First-principles data

Nb at the (10-13)[1-210] symmetric tilt grain boundary in hcp Ru, one solute atom per 0.67 nm² by DFT-PBEsol (remark: the same calculation in r2SCAN missed its lab check) -> ΔE_seg for the most stable segregation site, bulk Ru substitutional reference (negative = attractive) -0.60 eV